At the r2SCAN level, a neutral missing zinc atom in Mg3ZnN in No. 221 (Zn-rich) shows a defect formation energy of 0.6 eV.

At the HSE06 level, Al4CON2 in No. 121 shows a calculated direct gap E_g^dir of 3.59 eV.

At the the study of doping limits (r2SCAN, against HSE06's band edges) level, Ag2HgGeS4 in No. 7 shows an E_C − E_F at the n-type doping limit of 0.25 eV and a Fermi-level limit for hole doping, measured upward from the top of the valence band of 0.36 eV.

At the r2SCAN level, Ti3GeN2 in No. 194 shows a weighted surface energy γ̄ (Wulff shape) of 1.83 J m⁻², an area fraction of the dominant facet family in the Wulff shape of 37 %, a degree of flatness of the equilibrium particle shape of 1, an elongation of the Wulff shape of 1.47, a sphericity of the Wulff shape of 0.93 and a formation energy of a 5 nm nanoparticle of -1.335 eV/atom.

At the r2SCAN level, a neutral missing yttrium atom in Y5CuS4 in No. 12 (Y-rich) shows a defect formation energy of 1.9 eV.

According to HSE06, Li2ZrN2 in No. 164 has a net magnetic moment μ of 0.0 μB/atom.

At the r2SCAN+rVV10 level, Ta5W11 in Pm shows a crystallographic density D_x of 18.65 g/cm3, a ΔE vs. competing phases of 25 meV atom⁻¹, an energy of cohesion of 8.47 eV/atom and a total DOS at the Fermi energy of 0.37 per eV per atom.

According to r2SCAN+rVV10, CoP in Pnma has a net magnetic moment μ of 0.1 μB/atom.

At the DD-r2SCANH with spin-orbit coupling level, SrMg2O3 in No. 71 shows a calculated electronic band gap of 6.6 eV.

According to r2SCAN+rVV10, the (20-21) face of ordered ThMg1.5Cd0.5 in No. 194 has an E_surf of 1.2 J m⁻².

At the r2SCAN level, the (0001) face of Mn5Si3-type Nb5Si3 shows an E_surf of 2.0 J m⁻².

At the r2SCAN+rVV10 level, CuHgInTe3 in No. 8 shows an elongation of the Wulff shape of 1.11, a degree of flatness of the equilibrium particle shape of 1.026, a weighted surface energy γ̄ (Wulff shape) of 0.42 J m⁻², a formation energy of a 5 nm nanoparticle of -0.167 eV/atom and a sphericity of the Wulff shape of 0.93.

At the r2SCAN level, Hf2AlSi in No. 38 shows a net magnetic moment μ of 0.0 μB/atom.

According to RPBE, the (010) face of Cu2ZnSiSe3S in No. 8 has an energy of hydrogen adsorption with the revised Perdew–Burke–Ernzerhof (RPBE) functional of 0.66 eV.

At the r2SCAN level, ThZr5N5 in No. 12 shows a mean atomic volume of 14 Å³/atom.

According to r2SCAN, the (331) face of PbGe7 in No. 215 has an E_surf of 0.9 J m⁻².

At the derived from HSE06, and from the study of doping limits (r2SCAN+rVV10, against HSE06's band edges) level, Cu2HgIn2S5 in Cm shows a separation of the n-type and p-type Fermi-level pinning energies of 0.48 eV.

At the r2SCAN+rVV10 level, La4ON2 in No. 166 shows a mean atomic volume of 21 Å³/atom.

At the the study of a defect (r2SCAN, against HSE06's band edges) level, arsenic at an interstitial site in Ca5Ga6O14 in No. 36 shows a defect formation energy for a midgap Fermi level, minimized over the allowed atomic chemical potentials of 1.98 eV and an energy to form the interstitial from its elemental reservoir at a mid-gap Fermi level of 1.98 eV.

At the r2SCAN+rVV10 level, TeSe2 in No. 166 shows a layer exfoliation energy of 20.3 meV Å⁻² and an exfoliation energy excluding the vdW contribution of 5.21 meV Å⁻².

According to r2SCAN, La2O in No. 164 has a maximum local magnetic moment of 0.09 Bohr magnetons, a net magnetization of 0.00 T and a modulus of the electron spin polarization P(E_F) of 0.00 %.

According to r2SCAN+rVV10, 3R-TaSe2 has a maximum local magnetic moment of 0.40 Bohr magnetons, a net magnetization of 0.00 T and an energy change from FM to the most stable non-FM ordering of -29 meV per magnetic atom.

At the r2SCAN level, TbFeSi2 in No. 11 shows a bulk modulus B of 105 GPa.

At the r2SCAN+U+rVV10 level, Ba16PbMn7I48 in No. 2 shows a rigidity modulus of 9 GPa and a tensile modulus of 24 GPa.

According to r2SCAN+rVV10, the (102) face of ordered MgTe0.75Se0.25 in No. 121 has an E_surf of 0.5 J m⁻².

At the r2SCAN+U level, VO in No. 59 shows a Gibbs free energy of OH adsorption of -0.76 eV, an overpotential for water oxidation to O₂ of 1.83 V, a reaction Gibbs energy ΔG of the OH-to-O step of 0.06 eV and an absolute deviation of ΔG_O − ΔG_OH from 1.6 eV of 1.54 eV.

At the r2SCAN level, ZnGa2GeN4 in No. 31 shows a shallow-donor binding energy in the hydrogenic effective-mass approximation of 28.1 meV, a donor Bohr radius of 25.6 Å and a total (electronic + ionic) dielectric constant ε_0 for screening of a point charge of 10.0.

According to HSE06, AlGePo in R-3m has a calculated electronic band gap of 0.6 eV.

At the r2SCAN level, Mn5Sn3 in No. 193 (remark: the magnetic order is undecided) shows a net magnetic moment μ of 1.4 μB/atom. Experimentally, Mn5Sn3 (hexagonal NiIn type, P63/mmc) has a saturation moment per atom of 0.769 μB.

According to r2SCAN+rVV10, Ag2BeSiTe4 in No. 121 has a crystallographic density D_x of 5.70 g/cm3, a ΔE vs. competing phases of 66 meV atom⁻¹ and an energy of cohesion of 3.24 eV/atom.

According to r2SCAN, the (103) surface of NdNi2Ge2 in I4/mmm has an E_ad of H using r²SCAN of -0.14 eV, an E_ad of S using r²SCAN of -1.69 eV and a r²SCAN adsorption energy difference ΔE_H* − ΔE_S* of 1.55 eV.

At the r2SCAN+rVV10 level, AgIn36Te17Se18 in Cm shows a formation energy from the elements of -0.5 eV/atom.